DFT results

HSE run on trigonal AlGeTe3 [P-31m] finished: volume = 32.4 Å3/atom